Calculated properties

formula; space group; case; theory; remark; result
diffusion of Cu along the (202̄1)[12̄10] symmetric tilt GB in hcp Ru; -; -; r2SCAN; this method missed its lab check; "Em of the substitutional Cu–Ru vacancy pair along [12̄10] 1.26 eV; Em of the substitutional Cu–Ru vacancy pair along [101̄4̄] 2.57 eV"
(Al, W):HfO₂, antipolar orthorhombic Pbca, Al/(all cations) = 12.5%, W/(all cations) = 6.25%; -; stress-free, Hf₂₆Al₄W₂O₆₄ SQS supercell, one configuration; PBEsol; not checked against measurements; calculated bandgap (counting any defect levels) 2.3 eV
amorphous In-Ga-Zn-O (In:Ga:Zn = 1:2:1); -; O atom (bonded to 2 Ga and 1 Zn at 1.84 to 1.97 Å), quenched sample no. 6, free of defects; r2SCAN; "such values missed their lab check; a learned potential made the glass"; "¹⁷O quadrupole coupling C_Q (eQV_zz/h) 5.08 MHz; quadrupolar asymmetry parameter ηQ 0.46"
dissociation of adsorbed RuO₄ into RuO₃* and O* on the Ru/Si-terminated (110) surface of CsCl-type RuSi at an extra Si precoverage of 14.4 nm⁻²; -; supercell area of 0.97 nm²; RPBE//rev-vdW-DF2; "the surface itself rearranges; the barrier may be far too high, as the top wasn't joined to the reactant; no saddle, as the path falls straight to the products; further bonds break past the saddle"; E_max(proposed path) − E(gas-phase reactant) -5.81 eV
antiparallel bilayer of ZnCl₂ with the CdI₂ structure on top of GaS, stacking sequence AbbA BaC; -; stacking listed bottom to top, anions in uppercase, layers strained to a common in-plane lattice constant; HSE06 on r2SCAN+rVV10 geometries; not checked against measurements; calculated bandgap 3.3 eV
the gas-phase ligand exchange Ni(CH2CHCH2)Cp + SiCl(CH3)3 → NiCpCl + Si(CH2CHCH2)(CH3)3; -; -; ωB97X-D3(BJ); -; "R_Ni–C (reacting bond in reactant 1) 1.94 Å; Ni–C Mayer bond order in the first reactant (reacting bond) 1.96; q(Ni) (Hirshfeld, reactant 1) 0.10 e; Si–Cl bond length (reacting bond, second reactant) 2.08 Å; BO_Mayer(Si–Cl) of the reacting bond in reactant 2 1.09; q_Hirshfeld(Si) in reactant 2 0.39 e"
substitutional Cl on the O site in amorphous Ga-Zn-O (Ga:Zn = 1:1); -; EF at the CBM, chemical potentials referenced to ½Cl₂ and ½O₂; HSE06; "a learned potential made the glass; not checked against measurements"; formation energy standard deviation among defect sites, charge +1 0.33 eV
W segregant at the Ta-terminated Rh(111)/WC-type TaN(0001) coincidence interface; -; area per solute 1.00 nm², supercell with 16:13 surface cells, rotation angle 13.9°, in-plane strains in TaN of 1.5% and 1.5%; r2SCAN; "this method missed its lab check; an idealized interface, with no sites tried inside the TaN; the host has moments that may be an artifact; the conductor would break within itself first"; "Rice-Wang change in cleavage work per impurity atom (negative when embrittling), impurity left on the TaN side of the cleaved interface 2.46 eV; ΔW_sep (solute on the TaN fracture surface) 0.39 J/m2"
ferroelectric orthorhombic HfO₂; -; tantalum replacing hafnium, charge -2, spin 1/2, about C1 symmetry, nucleus: O with 1 Ta at 2.06 Å and 2 Hf at 2.12 to 2.13 Å, 2.06 Å from the atom with the most spin; r2SCAN on HSE06 geometries; "this charge is never the stable one; the electron may be partly the host's own"; "CQ(¹⁷O) 2.21 MHz; net unpaired spin inside the atomic Voronoi polyhedron 0.041 electrons"
CO₂* → CO* + O* on Ir(211) with 9.1 × 10¹⁴ O atoms/cm² present beforehand; -; supercell area of 1.09 nm²; harmonic transition-state theory on RPBE//rev-vdW-DF2; "the layer rearranges into a higher form than its reference, and a lower one may exist; the layer has a lower arrangement that the search missed; the search may have missed a lower arrangement of the layer"; log10 of the reverse reaction rate per site in s⁻¹ at unit coverages and 300 °C 2.3
w-AlN; -; interstitial carbon atom, Cs-symmetric defect, net charge +1; PBEsol at r2SCAN's lattice; -; length of the defect's C-N bond 1.247 Å
outward hopping of atomic Cl at the Ti(0001) facet; -; from the preferred subsurface site in the top 2.15 Å to the preferred adsorption site, at 1.9 Cl atoms per nm²; rev-vdW-DF2; "not checked against measurements; magnetic, but relaxed without spin"; "overall activation energy (no ZPE) 0.13 eV; zero-point energy correction to the barrier -0.02 eV; frequency factor at 300 °C 6.2e+12 s⁻¹"
K on Ru's site in amorphous Ru80P20; -; mean over sites; RPBE on r2SCAN geometries; "not checked against measurements; a learned potential made the glass"; substitution energy with bulk K and bulk Ru as reference states 4.31 eV
abstraction reaction Si(CH₃)₄ + CH₃ → Si(CH₂)(CH₃)₃ + CH₄ in the gas phase; -; -; transition-state theory with Eckart tunneling on PW6B95-D3(BJ)//ωB97X-D3(BJ); -; "log10 rate constant (cm3 molecule-1 s-1, 100 °C, high-P limit) -16.8; log10 rate constant (cm3 molecule-1 s-1, 200 °C, high-P limit) -16.0; log10 rate constant (cm3 molecule-1 s-1, 300 °C, high-P limit) -15.3; log10 rate constant (cm3 molecule-1 s-1, 400 °C, high-P limit) -14.8"
Si₄₀O₄₀N₁₈C₁₀H₁₄ model of amorphous SiOCN with 11 at.% hydrogen; -; reaction Si-C + H2S → Si-SH + H-C of one molecule with one Si-C bond, one low-TS site: 2.03 Å Si–C bond, target Si with 1 O, 1 N and 2 C nearest neighbours, departing C with 4 Si nearest neighbours at angles of 99°, 115° and 116° to the bond; PBE0-D3(BJ) on r2SCAN+rVV10 geometries; "the glass is a bond-switching model; the highest of 2 saddles"; calculated Γ-point band gap of the cell at the transition state 4.16 eV
indium zinc oxide (amorphous, 1 In per 5 Zn); -; "O atom (bonded to 4 Zn; 1.69 Å from the defect) at an O vacancy (charge +2; the missing O was bonded to 1 In and 3 Zn; nearest metals Zn at 1.7 Å, Zn at 1.9 Å, Zn at 2.5 Å, In at 2.7 Å and Zn at 3.3 Å)"; r2SCAN; "not checked against measurements; a learned potential made the glass; includes a lasting rearrangement of the glass; without the cell's charged background, about 0.2 eV higher per unit of positive charge; with the core hole its sign may differ"; "initial-state contribution to the O 1s binding energy shift from the average over O atoms in the defect-free film 0.56 eV; initial-state contribution to the O 1s binding energy shift, referenced to the same atom with no defect present 0.37 eV"
β-Ga2O3; C2/m; C on O's site next to Cl on O's site, charge 0, spin 1/2, on the O site with 3 Ga at a mean 1.91 Å and the O site with 4 Ga at a mean 2.01 Å, about Cs symmetry, nucleus: Ga with 4 O at 1.95 to 2.14 Å, 1 C at 1.97 Å and 1 Cl at 2.48 Å, 1.97 Å from the atom with the most spin, mean of 2 alike; r2SCAN on HSE06 geometries; "this charge is never the stable one; the isotropic part lacks core polarization; in a test radical the isotropic part was over 25% off the all-electron value"; "⁶⁹Ga isotropic hyperfine coupling -94.5 MHz; axial hyperfine coupling constant b of ⁶⁹Ga (with A∥ = a + 2b) 4.44 MHz"
aqueous [Ce(C6H4O2)2(OH)(H2O)]²⁻; -; "roughly trigonal prismatic, doublet, ligand bound by 4 phenolic O; ligand, in any protonation state: catecholate"; ωB97M-V/SMD//B3LYP-D4 with 12 explicit outer waters; -; total intrinsic atomic orbital (IAO) charge on the outer waters -0.69 e
gallium zinc oxide (amorphous, 1 Ga per 2 Zn); -; "Zn atom (with a share of the trapped electrons; neighbours O at 1.97, 2.05 and 2.22 Å; nearest metal Zn at 2.34 Å; 2.39 Å from the defect) at interstitial H (charge -1; as a hydroxyl; nearest metals Zn at 2.2 Å, Zn at 2.4 Å, Zn at 2.4 Å, Zn at 2.4 Å and Zn at 2.7 Å)"; LAK ΔSCF on r2SCAN geometries; "not checked against measurements; a learned potential made the glass; metals trap two of the electrons, and in HSE06 such forms are almost never as stable as charge +1; includes a lasting rearrangement of the glass; without the cell's charged background, about 0.2 eV higher per unit of positive charge"; Zn 2p binding energy relative to the average for zinc in the defect-free film -0.42 eV
ordinary Ge–Ge bond carrying an added F atom near the GeO₂/Ge(001) interface, with the GeO₂ nitrided; -; 1.1 Å from interface 2 on the Ge side; r2SCAN; "one site in one model; not checked against measurements"; "E(products) − E(reactants) for passivation by atom exchange with molecular F₂, with εF at germanium midgap -2.55 eV; reaction energy for passivation by HF with release of 1/2 H₂ (EF at Ge mid-gap, negative = exothermic) 0.27 eV"
MgZn3Se4; P-43m; Mo on Mg's site, an ordered alloy; DD-RSH-CAM; -; "highest thermodynamically stable charge state 2 e; q_min (lowest stable charge state) -1 e"
indium gallium oxide (amorphous, 1 In per 5 Ga); -; "O atom (bonded to 1 In and 2 Ga; 3.39 Å from the defect) (the lower in coupling of 2 such) at interstitial H (charge -1; as a hydroxyl; nearest metals Ga at 2.6 Å, Ga at 2.6 Å, Ga at 2.7 Å, Ga at 2.8 Å and Ga at 3.0 Å)"; HSE06 on r2SCAN geometries; "such values missed their lab check; a learned potential made the glass; metals trap two of the electrons, and in HSE06 such forms are almost never as stable as charge +1; includes a lasting rearrangement of the glass"; ¹⁷O quadrupole coupling C_Q (eQV_zz/h) 4.40 MHz
aqueous-phase reaction of HF plus H₃O⁺ with the zirconium silicate model cluster Zr(OSiH₃)₂(OH)–OSiH₃ that breaks the Zr–O bond; -; via initial addition of the incoming ligand to the metal, 1 M etchant as a preformed complex, 3 added explicit waters; ωB97M-V/SMD//B3LYP-D4; "this method missed its lab check; the metal has fewer neighbors than in many solids, so may react far more easily than its film; the metal may hold too few waters; ωB97M-V's barriers on metals are below measured ones; forms with a further bridge, which can be much lower, were left out"; "in vacuo electronic energy contribution to the free energy of activation at 25 °C -4.7 kJ mol⁻¹; continuum solvation contribution to the Gibbs energy of activation at 25 °C 30.1 kJ mol⁻¹; ΔZPE‡ at 25 °C -0.1 kJ mol⁻¹; thermal enthalpy term in the activation free energy at 25 °C -0.2 kJ mol⁻¹; entropy correction (-TΔS) to the Gibbs activation energy at 25 °C 3.7 kJ mol⁻¹"
indium zinc oxide (amorphous, 2 In per 1 Zn); -; "O atom (bonded to 2 In and 2 Zn; 3.08 Å from the defect) at an O vacancy holding one H (charge -1; as H on metal; the missing O was bonded to 3 In and 1 Zn; nearest metals In at 1.8 Å, In at 2.3 Å, Zn at 2.7 Å, In at 3.7 Å and In at 3.8 Å)"; r2SCAN; "not checked against measurements; a learned potential made the glass; it may ionize in a larger cell; metals trap two of the electrons, and in HSE06 such forms are almost never as stable as charge +1; without the cell's charged background, about 0.2 eV higher per unit of positive charge; with the core hole its sign may differ"; "initial-state contribution to the O 1s binding energy shift from the average over O atoms in the defect-free film -0.35 eV; initial-state contribution to the O 1s binding energy shift, referenced to the same atom with no defect present -0.14 eV"